{"compound": "Mg3Rh2NiIn3", "space_group": "P-62m", "system": "neutral nickel-on-rhodium antisite (Ni_Rh), 27-atom simulation cell, with respect to the elemental phases", "method": "LDA", "remark": "doubtful: it includes the strain energy of another functional's geometry", "formation enthalpy [eV]": 0.9}
{"compound": "AgZn2AlO4", "space_group": "I-42m", "method": "DD-r2SCANH", "theoretical max. energy gap near E_F [eV]": 2.877, "theoretical HOMO-LUMO gap [eV]": 2.877}
{"compound": "NbW3S7Se", "space_group": "Cm", "system": "2D sheet, 1L", "method": "vdW-DF-C09", "density of states within about 0.2 eV of the Fermi energy [states/eV per atom]": 0.284}
{"compound": "B-type lutetia", "system": "sulfur atom occupying an oxygen lattice site (S_O) (site 2 of 5), site fraction 1/18", "method": "r2SCAN", "substitutional energy [eV]": 4.2}
{"compound": "RuSn2", "space_group": "I4/mcm", "system": "platinum atom occupying a tin lattice site (Pt_Sn), site fraction 1/16", "method": "r2SCAN+SOC", "density of states within about 0.4 eV of the Fermi energy [states/eV per atom]": 0.614}
{"compound": "CaMgCu", "space_group": "Pbcm", "method": "MACE-MPA-0 (machine-learned potential)", "remark": "without LO-TO splitting", "highest Γ-point phonon frequency [cm⁻¹]": 265}
{"compound": "(110) TiWCr2N2 surface", "space_group": "P4mm", "system": "d_slab = 8.3 Å", "method": "LDA", "remark": "doubtful: it includes the strain energy of another functional's geometry", "γ_surf [J m-2]": 2.3}
{"compound": "ZrTi4N2", "space_group": "R-3m", "system": "neutral missing zirconium atom (v_Zr), 28-atom simulation cell, with respect to the elemental phases", "method": "BLYP", "remark": "doubtful: it includes the strain energy of another functional's geometry", "formation enthalpy [eV]": 0.7}
{"compound": "CaP2O4H4", "space_group": "C2/c", "system": "neutral missing hydrogen atom (v_H) (site 1 of 2), 66-atom simulation cell, with respect to the elemental phases", "method": "rVV10", "formation enthalpy [eV]": 1.5}
{"compound": "Au7Zn", "space_group": "Fm-3m", "system": "lithium atom occupying a zinc lattice site (Li_Zn), site fraction 1/4", "method": "WC", "density of states within about 0.4 eV of the Fermi energy [states/eV per atom]": 0.301}
{"compound": "MgGeN2 (magnesium germanium nitride)", "space_group": "I-42d", "system": "(110) surface, d_slab = 6.6 Å", "method": "PBEsol", "γ_surf [J m-2]": 1.9}
{"compound": "AgCuF6", "space_group": "R-3", "method": "r2SCAN+rVV10", "largest atomic spin magnetic moment [Bohr magnetons]": 1.070}
{"compound": "HfCoSi", "space_group": "P4/nmm", "system": "neutral silicon interstitial (Si_i), supercell of 24 atoms", "method": "PBEsol", "density of states within about 0.4 eV of the Fermi energy [states/eV per atom]": 0.561}
{"compound": "Ag2GeSbS4", "space_group": "Pmn2_1", "system": "nitrogen atom occupying a sulfur lattice site (N_S) (site 2 of 3), site fraction 1/16", "method": "PET-OMat-S (machine-learned potential)", "substitutional energy [eV]": 1.2}
{"compound": "InGa4NAs4", "space_group": "Cm", "system": "neutral missing arsenic atom (v_As) (site 4 of 4), 30-atom simulation cell, with respect to the elemental phases", "method": "HSE06", "remark": "doubtful: it includes the strain energy of another functional's geometry", "formation enthalpy [eV]": 2.8}
{"compound": "Pb2CdSe3", "space_group": "P-3m1", "method": "PET-OMat-S (machine-learned potential)", "formation energy [eV atom⁻¹]": -0.5}
{"compound": "GdRu2B2", "space_group": "Fddd", "system": "(010) surface, 8.9 Å film", "method": "PBEsol", "total magnetic moment per atom [Bohr magnetons per atom]": 1.4}
{"compound": "ordered Mg0.25Cd0.75S0.5Se0.5", "space_group": "R3m", "method": "PBEsol", "harmonic mean of the directional hole effective masses [mₑ]": 0.282, "G_VRH [GPa]": 16.35, "aggregate Young's modulus Y (VRH) [GPa]": 44.62, "elastic modulus C11 [GPa]": 81.96, "elastic modulus C12 [GPa]": 43.59}
{"compound": "Gd2CoAl4Ge2", "space_group": "I4/mmm", "method": "r2SCAN", "total magnetic moment per atom [Bohr magnetons per atom]": 1.6}
{"compound": "Ti4N4SO", "space_group": "Cm", "method": "r2SCAN", "formation energy [eV atom⁻¹]": -1.8}
{"compound": "(001) ordered Ga0.4Al0.6N surface", "space_group": "I4/mmm", "system": "d_slab = 10.3 Å", "method": "BLYP", "IP [eV]": 4.6}
{"compound": "(11-20) ordered Cd0.75Zn0.25S0.5Te0.5 surface", "space_group": "P3m1", "system": "d_slab = 10.7 Å", "method": "r2SCAN", "IP [eV]": 5.7}
{"compound": "(101) La3Cr2N6 surface", "space_group": "I4/mmm", "system": "d_slab = 11.2 Å", "method": "PBEsol+DMFT", "theoretical band-gap energy [eV]": 0.0}
{"compound": "(11-20) ordered In0.25Al0.75N surface", "space_group": "R3m", "system": "d_slab = 8.0 Å", "method": "SCAN", "remark": "doubtful: it includes the strain energy of another functional's geometry", "γ_surf [J m-2]": 1.9}